Computed values

A Zn atom (bonded to 4 O at 1.84 to 2.46 Å) in amorphous Ga-Zn-O with Ga:Zn = 1:5 (melt-quench model no. 4, without defects) was studied in LAK on r2SCAN geometries (remark: such values missed their lab check; a learned potential made the glass), where its zinc-67 quadrupolar coupling C_Q equals 47.9 MHz. Within rev-vdW-DF2, the surface reaction Rh(cyclo[CCHCHCHCH])_ads → Rh_ads + cyclo[CCHCHCHCH]_ads on Rh(100) (remark: the saddle has no imaginary mode on a rigid slab) is found to have a transition-state Rh–C bond length for the bond being broken of 2.97 Å, a Q_ads^TS (Bader, net) of -0.28 e and a zero-point energy correction to the forward activation energy of -0.01 eV. Within LAK on r2SCAN geometries, a Zn atom (bonded to 5 O; 3.15 Å from the defect) at an O vacancy (charge 0; the missing O was bonded to 2 In and 1 Zn; nearest metals In at 1.2 Å, In at 2.1 Å, Zn at 2.2 Å, Zn at 3.1 Å and In at 3.4 Å) in amorphous In-Zn-O with In:Zn = 5:1 (remark: such values missed their lab check; a learned potential made the glass; the sign means little, as η is near 1) is found to have a zinc-67 quadrupolar coupling C_Q of -9.1 MHz. gaseous GaF(OH)2 (name: fluorodihydroxogallium) was studied in binary-encounter-Bethe (BEB) theory on G0W0 levels//ωB97X-D3(BJ) (remark: not checked against measurements), where its ionization rate constant Kiz for Maxwellian electrons at Te = 2 eV equals 5.6e-17 m³/s, its ionization rate constant Kiz for Maxwellian electrons at Te = 3 eV equals 6.9e-16 m³/s, its ionization rate constant Kiz for Maxwellian electrons at Te = 5 eV equals 6.1e-15 m³/s and its ionization rate constant Kiz for Maxwellian electrons at Te = 10 eV equals 4e-14 m³/s. The reaction Ga-O + HF → Ga-F + H-O of one molecule with one Ga-O bond in amorphous Ga2O3 (at one 2.01 Å bond picked as typical, with the attacked Ga bonded to 6 O, and the leaving O to 3 Ga at angles of 107° and 131° to the bond) was studied in r2SCAN+rVV10 (remark: this method missed its lab check on reaction energies; a learned potential made the glass; other bonds change too; the search is unsure in glasses with a metal; the molecule falls apart with no barrier; the attacked bond doesn't fully break), where its reaction free energy (25 °C, 1 bar of each gas) equals 0.09 eV, its reaction free energy (400 °C, 1 bar of each gas) equals 0.68 eV and its reaction free energy (900 °C, 1 bar of each gas) equals 1.44 eV. the reaction of Ru(NH2)F4 with NH3 to form Ru(NH2)2F3 and HF in the gas phase was studied in PBE0-D3(BJ)//ωB97X-D3(BJ) (remark: the same calculation in ωB97M-V missed its lab check on activation energies), where its doublet TS enthalpy relative to isolated reactants (T = 298 K) equals -41.6 kJ mol⁻¹. Within rev-vdW-DF2, the band of the symmetric Mo-O stretch of O bonded to three Mo (one mode per cell) at the reacting site after the step OMe* → O* + CH3* (earlier: OMe is adsorbed alone) on bare Mo(110) (1.1 nm² cell) (remark: such values missed their lab check in r2SCAN+rVV10; the product may have lower forms) is found to have a harmonic vibrational frequency of 531 1/cm. regular Si–O bond near the interface between amorphous SiO2 and amorphous Al2O3 on top of it (0.4 Å into the amorphous Al2O3 from interface 1, total charge 0, reaction: Si-O + H2 → Si-H + H-O) was studied in r2SCAN + transition-state theory with a kT/h prefactor (remark: one path at one site in one model; more than one step, with one saddle converged; not checked against measurements), where its order of magnitude, log10(k/s⁻¹), of the forward rate with zero-point vibrational energy correction at 125 °C equals -26.3, its order of magnitude, log10(k/s⁻¹), of the forward rate with zero-point vibrational energy correction at 400 °C equals -10.1, its common logarithm of the zero-point-corrected back-reaction rate in s⁻¹ at 125 °C equals -13.5 and its common logarithm of the zero-point-corrected back-reaction rate in s⁻¹ at 400 °C equals -2.5. Within HSE06, N substituting for O neighboring Al substituting for Mg in cubic magnesium oxide (MgO) in Fm-3m (charge +1, spin 1/2, about C2v symmetry, nucleus: Mg with 5 O at 2.05 to 2.13 Å and 1 N at 2.16 Å, 2.16 Å from the atom with the most spin, mean of 4 alike) is found to have an e²qQ/h for ²⁵Mg of 1.45 MHz, a η_EFG of 0.74, an atomic spin population (Voronoi partitioning) of 0.016 electrons, an integrated p spin density inside the atomic PAW sphere of 0.003 electrons and a d-orbital spin population in the atom's PAW sphere of 0.002 electrons. MoO2Cl2 on F-terminated TiN(111), with a full F layer occupying the next N layer's sites (molecular adsorption, coverage 1.08 nm⁻²) was studied in r2SCAN+rVV10 (remark: partly dissociated, with a bond stretched by over 18%; an idealized termination; at best metastable, as a reacted form is lower in r2SCAN+rVV10; a bond of the surface opens), where its adsorbate net charge from Bader analysis equals -0.64 e, its ΔWF on adsorption equals 1.29 eV and its unsigned net spin moment of the adsorbate by Hirshfeld population analysis equals 0.93 Bohr magnetons. The band of the umbrella of CH3 bonded to Si (3 modes per cell) at the reacting site before the step O-SiMe3* + ZrCl4 → O-ZrCl3* + SiMe3Cl (earlier: SiMe3(NMe2) binds at O-H and loses NMe2 as HNMe2) on α-cristobalite SiO2(101) with 4.9 single silanols per nm² (1.6 nm² cell) was studied in PBEsol (remark: not checked against measurements), where its integrated IR absorption intensity per cell, polarised along the surface normal equals 20 km/mol. Within G0W0@ωB97X-D3(BJ)//ωB97X-D3(BJ), gaseous AlCl2(OtBu) (name: (tert-butoxo)dichloroaluminium) (remark: not checked against measurements) is found to have an EB of occupied level 8 (numbered from the HOMO, degenerate levels grouped) of 13.5 eV, an EB of occupied level 9 (numbered from the HOMO, degenerate levels grouped) of 13.8 eV, an EB of occupied level 10 (numbered from the HOMO, degenerate levels grouped) of 14.4 eV, an EB of occupied level 11 (numbered from the HOMO, degenerate levels grouped) of 15.0 eV, an EB of occupied level 12 (numbered from the HOMO, degenerate levels grouped) of 15.8 eV and an EB of occupied level 13 (numbered from the HOMO, degenerate levels grouped) of 16.5 eV.